Simulation summary

cherepanovite (rhodium monoarsenide); r2SCAN; density ρ: 9.47 g/cm3; energy relative to competing phases: 23 meV/atom; E_coh: 4.67 eV per atom; Fermi-level density of states: 0.43 per eV per atom [measured: density = 9.72 g/cm³ (cherepanovite, natural mineral with minor Ru, Pt, Ni, calculated from X-ray cell)]
α-Bi₂O₅Se; r2SCAN+rVV10; density ρ: 7.61 g/cm3; energy relative to competing phases: -52 meV/atom; E_coh: 4.01 eV per atom
Au₁₆ScY₁₅ in Fm3̄m, #225; PBEsol; density ρ: 10.61 g/cm3; energy relative to competing phases: 34 meV/atom; Fermi-level density of states: 0.53 per eV per atom
Cu2InAlSe3S in P1; r2SCAN; density ρ: 5.04 g/cm3; energy relative to competing phases: 25 meV/atom; E_coh: 3.73 eV per atom
Bi₂SbTe₃ in P3̄m1, #164; r2SCAN+D4; density ρ: 7.40 g/cm3; energy relative to competing phases: 11 meV/atom; Fermi-level density of states: 0.02 per eV per atom
Sc2Te in C2/m; r2SCAN+rVV10; density ρ: 5.06 g/cm3; energy relative to competing phases: 84 meV/atom; E_coh: 4.51 eV per atom; Fermi-level density of states: 0.60 per eV per atom
Sc5SiTe4 in I4/m; r2SCAN+rVV10; density ρ: 5.19 g/cm3; energy relative to competing phases: 20 meV/atom; E_coh: 4.85 eV per atom; Fermi-level density of states: 0.43 per eV per atom
AlScB₄ in P6/mmm, #191; r2SCAN+rVV10; density ρ: 3.49 g/cm3; energy relative to competing phases: 54 meV/atom; E_coh: 6.02 eV per atom; Fermi-level density of states: 0.18 per eV per atom
V8C7 in P4332; r2SCAN; density ρ: 5.71 g/cm3; energy relative to competing phases: 3 meV/atom; E_coh: 6.69 eV per atom; Fermi-level density of states: 0.51 per eV per atom [measured: density = 5480 kg/m³, or 5.48 g/cm³ (cubic)]
double perovskite YBa₂SbO₆; r2SCAN; density ρ: 6.42 g/cm3; energy relative to competing phases: -109 meV/atom; E_coh: 5.71 eV per atom
Ba₃H₅I in Cmcm, #63; r2SCAN+rVV10; density ρ: 4.67 g/cm3; energy relative to competing phases: 11 meV/atom; E_coh: 3.13 eV per atom
Rh₆VTi₅ in Immm, #71; LDA; density ρ: 9.07 g/cm3; energy relative to competing phases: 6 meV/atom; Fermi-level density of states: 0.57 per eV per atom
PdNdKO₃ in C2/m, #12; r2SCAN; density ρ: 5.99 g/cm3; energy relative to competing phases: -12 meV/atom
Fe₅Si₂B in I4/mcm, #140; r2SCAN; density ρ: 6.87 g/cm3; energy relative to competing phases: 45 meV/atom; E_coh: 5.08 eV per atom; Fermi-level density of states: 0.69 per eV per atom
Cu₄GeP₈ in I4₁/a, #88; r2SCAN+rVV10; density ρ: 4.49 g/cm3; energy relative to competing phases: 13 meV/atom; E_coh: 3.91 eV per atom
L10 PtCr; r2SCAN; density ρ: 14.36 g/cm3; energy relative to competing phases: -113 meV/atom; E_coh: 5.06 eV per atom; Fermi-level density of states: 0.55 per eV per atom
RbAuPb3 in I4mm; r2SCAN+rVV10; density ρ: 9.46 g/cm3; energy relative to competing phases: 2 meV/atom; E_coh: 3.01 eV per atom; Fermi-level density of states: 0.47 per eV per atom
chalcopyrite zinc tin arsenide in I4̄2d, #122, nonmagnetic calculation; r2SCAN; density ρ: 5.48 g/cm3; E_coh: 2.86 eV per atom [measured: ZnSnAs2 (chalcopyrite, I-42d): density = 5.53 g/cm³ (pycnometric)]
Hg₄AuI₂ in I4/mmm, #139; r2SCAN+rVV10; density ρ: 9.01 g/cm3; energy relative to competing phases: 39 meV/atom; E_coh: 1.52 eV per atom; Fermi-level density of states: 0.11 per eV per atom
BiRuTe in P21/c; r2SCAN+rVV10; density ρ: 10.38 g/cm3; energy relative to competing phases: 36 meV/atom; E_coh: 4.11 eV per atom
Y2Mo4O15 in P21/c; r2SCAN; density ρ: 3.98 g/cm3; energy relative to competing phases: -3 meV/atom; E_coh: 6.10 eV per atom
Be32OSe31 in P-43m; r2SCAN; density ρ: 4.24 g/cm3; energy relative to competing phases: 37 meV/atom; E_coh: 4.14 eV per atom
In₁₆PdZn₇O₃₂ in P4̄3m, #215; r2SCANh; density ρ: 6.79 g/cm3; energy relative to competing phases: 66 meV/atom
MnAs₃ in Im3̄, #204; r2SCAN; density ρ: 5.59 g/cm3; energy relative to competing phases: 59 meV/atom; E_coh: 3.12 eV per atom; Fermi-level density of states: 0.39 per eV per atom